compound & symmetry & system & method & remark & result \\
\hline
(Ca, Si)-codoped w-AlN with Ca on 25% and Si on 25% of cation sites & - & stress-free, Al$_{24}$Ca$_{12}$Si$_{12}$N$_{48}$ SQS supercell, one configuration & r2SCAN+rVV10 & - & ECN of N 2.9; average bond length of N 1.847 Å \\
anatase TiO2 & I41/amd & F on O's site next to N on O's site, charge 0, atom: Ti with 4 O at 1.82 to 2.09 Å, 1 N at 1.91 Å and 1 F at 2.08 Å, 1.9 Å from the defect & PBEsol ΔSCF on r2SCAN geometries & such values missed their lab check, which had only other elements & Ti 2p binding energy shift with respect to the pristine bulk -0.61 eV \\
reaction Ti(N(CH3)2)2(NH2)(Cp)* → Ti(N(CH3)2)2(Cp)* + NH2* on N/Ti-terminated TiN(100) & - & - & rev-vdW-DF2 & this method missed its lab check & activation energy (E$_{a}$) relative to the adsorbed reactant state 0.95 eV \\
appearance of H⁺ from gaseous HOBr under electron impact (co-products: BrO + 2 e⁻) & - & - & B2GP-PLYP-D3(BJ)//ωB97X-D3(BJ) & not checked against measurements & 0 K thermochemical threshold energy 17.66 eV \\
gaseous AlH(SiMe3) & - & name: hydrido(trimethylsilyl)aluminium & ωB97X-D3(BJ) & - & center-to-ligand Al-H separation 1.612 Å; r(Al-Si) 2.464 Å; H–Al–Si angle 118 ° \\
Sn at a Σ17(530)[001] STGB of bcc Mo & - & lowest-energy site, one solute atom per 0.87 nm² & r2SCAN & - & d$_{min}$(Sn-Mo) at the Sn solute 2.77 Å; q$_{Bader}$ of the Sn solute -0.20 e; Sn solute Voronoi volume 18.6 Å3 \\
the gas-phase reaction W(CO)5(PH3) → W(CO)5 + PH3 & - & - & PBE0-D3(BJ) & this method missed its lab check & enthalpy of bond dissociation at 298 K 169.6 kJ/mol; entropy of reaction, ΔS$_{rxn}$ (T = 298 K, P = 1 bar) 155 J/(mol K) \\
alpha-cristobalite SiO$_{2}$ (101) surface, single silanol coverage 4.9 /nm² & - & reaction O-Hf(MeCp)2(OMe)* + H2S → O-Hf(MeCp)2(SH)* + MeOH (co-reactant's ligand exchange; following O-H* + Hf(MeCp)2Me(OMe) → O-Hf(MeCp)2(OMe)* + CH4; the grafted Hf is bonded to one O of the surface), periodic surface cell, 1.63 nm² & transition-state theory on RPBE//r2SCAN+rVV10 & r2SCAN+rVV10 missed its lab check on barriers; a higher saddle may lie on the way & log₁₀ of the rate of crossing the barrier from the gas, per free site, in s⁻¹, at p = 1 Torr and T = 100 °C -14.0; log₁₀ of the rate of crossing the barrier from the gas, per free site, in s⁻¹, at p = 1 Torr and T = 200 °C -10.5; log₁₀ of the rate of crossing the barrier from the gas, per free site, in s⁻¹, at p = 1 Torr and T = 300 °C -8.3; log₁₀ of the rate of crossing the barrier from the gas, per free site, in s⁻¹, at p = 1 Torr and T = 400 °C -6.7 \\
amorphous In-Ga-Zn-O (In:Ga:Zn = 2:3:1) & - & O atom (bonded to 1 In, 1 Ga and 1 Zn; 3.35 Å from the defect) at an O vacancy holding two H (charge 0; as two H on metals; the missing O was bonded to 1 In and 2 Ga; nearest metals Ga at 1.8 Å, In at 2.1 Å, Ga at 2.5 Å, Zn at 3.3 Å and Ga at 3.4 Å) & LAK on r2SCAN geometries & such values missed their lab check; a learned potential made the glass & ¹⁷O quadrupolar coupling constant C_Q 4.86 MHz \\
low-density amorphous InGaZnO$_{4}$ (4.75 g/cm³) & - & Zn atom (bonded to 3 O; 2.40 Å from the defect) at an O vacancy holding two H (charge +2; as one H on metal and a hydroxyl; the missing O was bonded to 2 In and 1 Ga; nearest metals Ga at 1.7 Å, In at 2.0 Å, In at 2.3 Å, In at 3.6 Å and Zn at 4.6 Å) & HSE06 on r2SCAN geometries & such values missed their lab check; a learned potential made the glass & ⁶⁷Zn C_Q 54.3 MHz \\
InSb & F-43m & P on Sb's site at the intrinsic stacking fault on (111), charge 0 & r2SCAN (VASP) & - & phosphorus Bader net charge at the nearest site to the fault plane -0.8 e; distance from P on the site closest to the fault plane to its nearest In neighbor 2.640 Å; off-center displacement of P at the site closest to the fault plane 0.01 Å; phosphorus Bader net charge away from the fault (bulk-like site) -0.8 e; distance from P to its nearest In neighbor in the bulk-like region far from the fault 2.638 Å; P off-site displacement (far from the fault plane) 0.00 Å \\
bare Ru(0001) & - & reaction RuO4 → RuO3* + O* at a full inhibitor layer of hexanethiol (bound by HexSH → C6H13S* + ½ H2; 5.7 per nm²), 1.57 nm² cell, gas at 10 Pa & transition-state theory on r2SCAN+rVV10 & not checked against measurements; each molecule is taken to wait as the bound ion; from a constrained structure, not a true saddle; other bonds change too; the adsorbed precursor is ionized, so this holds only at about one per cell; the inhibitors move aside, over an unknown barrier; the top may be a constrained point on the way into the layer; with estimated vibrations & log10 of the frequency factor for reaction of the adsorbed molecule in s⁻¹ at 250 °C 12.1; log k (base 10, k in s⁻¹) for the surface reaction from the adsorbed state at 250 °C 2.8 \\
SnF$_{4}$ (001) & - & reaction Sn* + F* + HNMe2(g) → Sn(NMe2)* + HF(g) at a top Sn atom (originally bonded to 6 F), 1.65 nm^2 surface supercell & RPBE//r2SCAN+rVV10 & not checked against measurements & reaction energy for uptake of the ligand 0.44 eV \\
gas-phase reaction SbH3 + H2O → SbH2(OH) + H2 & - & - & PBE0-D3(BJ) & not checked against measurements; the barrier from the reactants' complex may be much higher & enthalpy of activation at 298 K (one step, relative to separated reactants) 160.1 kJ/mol; entropy of the transition state relative to the separated reactants at 298 K and 1 bar, single step -132 J/(mol K) \\
antipolar o-ZrO$_{2}$ (100) film (Pbca, freestanding, 6 cation layers thick) & - & 2 adsorbed NH$_{3}$ per face per 27 Å² surface unit cell, indices based on a 10.1 × 5.3 × 5.1 Å unit cell & r2SCAN+rVV10 & not checked against measurements & avg. cation Bader charge, cation layer no. 1 from surface, avg. of both faces 2.62 e; avg. cation Bader charge, cation layer no. 2 from surface, avg. of both faces 2.67 e; avg. cation Bader charge, cation layer no. 3 from surface, avg. of both faces 2.68 e \\
ordered Hf$_{0.5}$Zr$_{0.5}$O$_{2}$ & Pc, monoclinic & Sb on the Hf site, ordered alloy, ground-state structure in each charge state & HSE06 & not checked against measurements & formation energy relative to the unstrained crystal at -1.5% hydrostatic volume strain, charge -1, Fermi energy at the valence band edge 196 meV; formation energy relative to the unstrained crystal at +1.5% hydrostatic volume strain, charge -1, Fermi energy at the valence band edge -187 meV; strain-induced shift in formation energy under -2% in-plane biaxial strain on (001), q = -1, E$_{F}$ = E$_{VBM}$ 381 meV; strain-induced shift in formation energy under +2% in-plane biaxial strain on (001), q = -1, E$_{F}$ = E$_{VBM}$ -385 meV; change in defect formation energy at -1% strain under uniaxial stress along [100], charge state -1, Fermi level at the VBM 44 meV; change in defect formation energy at +1% strain under uniaxial stress along [100], charge state -1, Fermi level at the VBM -48 meV \\
transition state of the gas-phase reaction HfCpCl3 + Si(OOH)(OSiH3)3 → Hf(OOSi(OSiH3)3)CpCl2 + HCl & - & singlet path; second reactant: a molecular model of a hydroperoxide; surface modeled: silica & ωB97X-D3(BJ) & another of the model's groups binds in the highest saddle, which may lie too low & H-Cl distance (forming bond) 1.42 Å; MBO(H···Cl) for the bond being formed 0.69 \\
rock-salt polymorph of MgO & - & film orientation: (111), biaxial strain: -2%, SG: R$\bar{3}$m & r2SCAN+rVV10 & not checked against measurements & O-projected weight of the valence band edge 0.98; O-projected weight of the conduction band edge 0.51; Mg-projected weight of the conduction band edge 0.49 \\
amorphous organosilica (SiCOH) with a quarter of its siloxane linkages replaced by Si-CH$_{2}$-Si (represented by Si$_{32}$C$_{16}$O$_{48}$H$_{32}$) & - & reaction Si-O + HF → Si-F + H-O of one molecule with one Si-O bond, a single typical 1.63 Å bond between the attacked Si (bound to 4 O) and the leaving O (bound to 2 Si, bond angle 144°) & PBE0-D3(BJ) on r2SCAN+rVV10 geometries & not checked against measurements; the glass is a bond-switching model & relative energy ΔE of the reactant complex (free gas + empty glass = 0) -0.45 eV \\
gas-phase dissociative ionization e⁻ + IrCp(NH3) → Ir(NH3)⁺ + Cp + 2 e⁻ & - & - & ωB97M-V//ωB97X-D3(BJ) & not checked against measurements & 0 K thermochemical threshold energy 10.22 eV \\
vapor-phase conversion of PtCl2(CO) and N2O to PtOCl2(CO) and N2 via oxygen transfer & - & - & r2SCAN-D4//ωB97X-D3(BJ) & the same calculation in ωB97M-V missed its lab check on activation energies; strong spin-orbit coupling is left out & TS enthalpy at 298 K vs. separated reactants (triplet path, step 2 of 2) 152.9 kJ/mol \\
inward hopping of H at the Cu (100) facet & - & H at 1.7 at./nm², from its strongest binding site up to 2.15 Å under the surface to its strongest 2.15 to 4.3 Å under it, uncorrected for tunneling & BEEF-vdW + harmonic transition-state theory on rescaled rev-vdW-DF2 geometries and vibrations & - & log10 k (k in s⁻¹) at 200 °C 10.2; log10 k (k in s⁻¹) at 300 °C 10.7; log10 k (k in s⁻¹) at 400 °C 11.0 \\
threefold-coordinated Ge site (two Ge neighbors, one O neighbor) with F added to its dangling bond near the SiO$_{2}$/Ge(001) boundary & - & z = 0.6 Å into Ge, with z = 0 at interface 1 & r2SCAN & one site in one model; the site was built around H, so may be tight; a lower structure may be missing; not checked against measurements & defect binding energy (positive if binding is favorable) relative to F_i placed 7.1 Å inside the Ge, with the Fermi energy at the VBM of Ge 2.14 eV; energy released on capture of an interstitial F atom from 7.1 Å inside the Ge with the Fermi level midway between the VBM and CBM of Ge 1.88 eV; BE vs. interstitial F at depth 7.1 Å in Ge (E$_{F}$ at Ge CB edge, positive = bound) 1.61 eV \\
isolated neutral Si–V diatomic system & - & state: lowest found, energy reference: free atoms & scalar-relativistic PBE0 & not checked against measurements & interatomic potential at 0.45 Å 938.2 eV; interatomic potential at 0.5 Å 697.0 eV; interatomic potential at 0.6 Å 414.9 eV; interatomic potential at 0.7 Å 266.0 eV; interatomic potential at 0.8 Å 172.9 eV; interatomic potential at 0.9 Å 107.8 eV \\
CH3CC adsorbed on Ir(111) & - & - & rev-vdW-DF2 & - & total net Bader charge summed over the adsorbate atoms -0.36 e; ΔΦ (after minus before adsorption) at one adsorbate per 1.03 nm² -0.65 eV; ω$_{max}$ of the adsorbate (harmonic) 3018 1/cm \\
Al(CH3)Cl2* → AlCl2* + CH3* step on the Al-terminated (110) facet of γ-TiAl & - & - & rev-vdW-DF2 & this method puts whole depositions too far uphill & reaction energy for separately adsorbed reactants and products 0.34 eV \\
CH$_{2}$NH(ads) → CH$_{2}$(ads) + NH(ads) on mixed-terminated (Al/Sc) Al$_{3}$Sc(111) & - & - & harmonic transition-state theory on rev-vdW-DF2 & this method missed its lab check on barriers & 200 °C forward rate constant, log10(k/s⁻¹) 3.3; 300 °C forward rate constant, log10(k/s⁻¹) 5.1; 400 °C forward rate constant, log10(k/s⁻¹) 6.4; log10 of the site-normalized backward rate constant in s⁻¹ at unit coverages, 300 °C -5.1; base-10 logarithm of the reactive sticking coefficient at 300 °C 0.0 \\
gaseous Se(vinyl)Cl & - & name: chloro(vinyl)selenium & ωB97M-V without VV10//ωB97X-D3(BJ) & - & total dipole moment 1.68 D \\
isolated neutral Rh–Hg diatomic system & - & state: lowest found, energy reference: free atoms & scalar-relativistic ωB97M-V & not checked against measurements & interatomic potential at 0.4 Å 8072.3 eV; interatomic potential at 0.45 Å 5619.3 eV; interatomic potential at 0.5 Å 4025.2 eV; interatomic potential at 0.6 Å 2218.1 eV; interatomic potential at 0.7 Å 1280.3 eV; interatomic potential at 0.8 Å 751.7 eV \\
the reaction H2* → 2 H* on Rh(111) precovered with 11.9 O per nm² & - & 1.01 nm² cell & harmonic transition-state theory on rev-vdW-DF2 & this method missed its lab check on clean surfaces' barriers & 200 °C forward rate constant, log10(k/s⁻¹) 11.4; 300 °C forward rate constant, log10(k/s⁻¹) 11.7; 400 °C forward rate constant, log10(k/s⁻¹) 11.8; log10 of the site-normalized backward rate constant in s⁻¹ at unit coverages, 300 °C 11.0; log10 of the reactive sticking coefficient at 300 °C, neglecting site blocking by the layer -2.4 \\
the aqueous oxidation of the Si-Si bond of SiH2(OH)-Si(GeH3)3 (a cluster model of SiGe) by peracetic acid & - & 3 further explicit waters, etchant at 1 mol/L, multistep oxidation & LC-ωPBE-D3(BJ)/SMD//B3LYP-D4 & this method missed its lab check; the change with temperature is unreliable & log₁₀(k$_{TST}$/s⁻¹) per bond (80 °C, [etchant] = 1 M) -3.2 \\
the intermediate in the aqueous cleavage of the Zn-O bond of Zn(OH)(H2O)2-OGa(OH)2(H2O) (a cluster model of an oxide of In, Ga, Zn or Sn, such as IGZO or ITO) by HF with H3O⁺ & - & 3 further explicit waters, etchant at 1 mol/L, its parts already together, a path on which the metal first binds the new group; at this point: with the bond whole and a new group other than water on the metal & ωB97M-V/SMD//B3LYP-D4 & - & Zn–O(leaving group) Wiberg bond index 0.15; IAO-derived charge of the zinc center 1.58 e; intrinsic atomic orbital (IAO) charge of the departing oxygen -0.96 e; Wiberg bond order of the new Zn–F bond 0.13 \\